3R beta-CuCNS in R3m, Cd substituting for Cu, 25% Cd | r2SCAN+D3(BJ) (remark: doubtful: the moment doesn't fit the electron count, so bands are partly filled on this k-mesh) | net spin moment of the cell 0.532 μB | largest spin moment on one atom 0.074 μB
Cu₂In intermetallic in Cmcm, (001)-oriented surface, 8.5 Å slab | GGA-PBEsol | surface energy 1.1 J/m2
barium platinum aluminum phosphide Ba₂Pt₆AlP in R3̄m | GGA-PBEsol | bulk modulus 123 GPa
AcHgO6I in P312, neutral I interstitial, 27-atom cell | r²SCAN | largest shift of a host atom 0.589 Å
MnCo2Al in Fm-3m, Ni substituting for Co, 6.25% Ni | PBEsol+DMFT | largest lasting moment of a d shell in the paramagnet 3.239 μB | largest instantaneous moment of a d shell 3.460 μB
AlPS₂Se₂ in P222 | DD-r2SCANH | theoretical widest gap near the Fermi level 3.302 eV | theoretical gap between filled and empty levels 3.302 eV
RuNi₂Cu₂ intermetallic in R3̄m | r2SCAN+SOC | density of states within about 0.2 eV of the Fermi level 0.809 states/eV per atom
ruthenium iridium oxide RuIr₃O₈ in R3̄ | r²SCAN | lattice constant a 6.890 Å | lattice constant c 8.429 Å
Mn4Fe2PtNi3 in P4mm | HISS | theoretical band gap 0.0 eV
ZrAuNi₄ intermetallic in F4̄3m | r²SCAN | density 11.15 g/cm³ | mean distance to the nearest neighbour 2.529 Å | lattice constant a 6.779 Å | mean distance from Ni to its 6 nearest neighbours 2.397 Å
B2 PdMn in Pm3̄m, Ti-on-Mn substitution, on 1 of 16 sublattice sites | r²SCAN (remark: not the ground state) | lattice constant a 3.116 Å | mean distance from the doped site to its 8 nearest neighbours 2.666 Å | change in volume per atom 0.427 %
MgCaSrAsSb(110) surface in Cmc2₁, 8.7 Å slab | DFT-LDA (remark: doubtful: it includes the strain energy of another functional's geometry) | surface energy 1.0 J/m2